{"formula": "AlMoN2", "sg": "No. 164", "xc": "PET-OMat-S (machine-learned potential)", "formation energy [eV atom⁻¹]": -0.76}
{"formula": "TiMoH", "sg": "No. 8", "xc": "DFT-PBEsol", "formation energy [eV atom⁻¹]": -0.19}
{"formula": "ordered Sn0.5Ge0.5O2", "sg": "No. 14", "xc": "DFT (LDA)", "remark": "doubtful: it includes the strain energy of another functional's geometry", "formation energy [eV atom⁻¹]": -1.98}
{"formula": "MgCo3Ge2O8", "sg": "P-3m1", "xc": "PBE+U", "formation energy [eV atom⁻¹]": -1.91}
{"formula": "WMoRuB2", "sg": "No. 65", "xc": "DFT-PBE", "remark": "doubtful: it includes the strain energy of another functional's geometry", "formation energy [eV atom⁻¹]": -0.27}
{"formula": "NaCl-type strontium monoselenide", "xc": "DFT-PBEsol", "formation energy [eV atom⁻¹]": -2.07, "experiment": "formation enthalpy = -395.8 kJ/mol, or -2.051 eV/atom (powder, 298.15 K, aqueous solution calorimetry)"}
{"formula": "AgAu2N", "sg": "No. 123", "xc": "RPBE", "formation energy [eV atom⁻¹]": 0.70}
{"formula": "Ba3Pb3Nb4S16", "sg": "No. 12", "xc": "PET-OMat-S (machine-learned potential)", "formation energy [eV atom⁻¹]": -1.04}
{"formula": "rutile-type tantalum(IV) oxide", "xc": "DFT-PBEsol", "remark": "doubtful: it includes the strain energy of another functional's geometry", "formation energy [eV atom⁻¹]": -2.68}
{"formula": "MgCdZnSe3", "sg": "No. 156", "xc": "MACE-MPA-0 (machine-learned potential)", "formation energy [eV atom⁻¹]": -0.70}
{"formula": "Al2Mo", "sg": "Fm-3m", "xc": "DFT-PBEsol", "formation energy [eV atom⁻¹]": 0.50}
{"formula": "Ga4As3Bi", "sg": "No. 25", "xc": "DFT-PBE", "formation energy [eV atom⁻¹]": -0.23}
{"formula": "ZrTi2N3", "sg": "No. 71", "xc": "DFT-PBE", "remark": "doubtful: it includes the strain energy of another functional's geometry", "formation energy [eV atom⁻¹]": -1.67}
{"formula": "FeCoB", "sg": "No. 8", "xc": "MACE-MPA-0 (machine-learned potential)", "formation energy [eV atom⁻¹]": -0.29}
{"formula": "NaTlI2", "sg": "No. 123", "xc": "MACE-MPA-0 (machine-learned potential)", "formation energy [eV atom⁻¹]": -1.00}
{"formula": "Mn3Ni", "sg": "No. 221", "xc": "DFT-r2SCAN", "remark": "doubtful", "formation energy [eV atom⁻¹]": 0.40}
{"formula": "ordered Ba0.5Sr0.5ZrS3", "sg": "No. 187", "xc": "DFT-PBEsol", "formation energy [eV atom⁻¹]": -1.75}
{"formula": "EuMn2C2", "sg": "No. 70", "xc": "PBE+U", "formation energy [eV atom⁻¹]": -0.04}
{"formula": "Hf2W2C3", "sg": "No. 166", "xc": "DFT-PBE", "formation energy [eV atom⁻¹]": -0.25}
{"formula": "C15 ZrV2", "sg": "No. 227", "xc": "r2SCAN+SOC", "formation energy [eV atom⁻¹]": 0.08}
{"formula": "CaHfMn4Si4", "sg": "No. 12", "xc": "DFT-PBEsol", "formation energy [eV atom⁻¹]": -0.51}
{"formula": "γ-indium(II) selenide", "sg": "No. 160", "xc": "DFT-r2SCAN", "remark": "doubtful: it includes the strain energy of another functional's geometry", "formation energy [eV atom⁻¹]": -0.67, "experiment": "formation enthalpy = -118 kJ/mol (rhombohedral, 298 K)"}
{"formula": "SrTi2ZrO6", "sg": "P4/mmm", "xc": "DFT-PBE", "remark": "doubtful: it includes the strain energy of another functional's geometry", "formation energy [eV atom⁻¹]": -2.88}
{"formula": "Ca3O2Se", "sg": "No. 139", "xc": "MACE-MPA-0 (machine-learned potential)", "formation energy [eV atom⁻¹]": -2.43}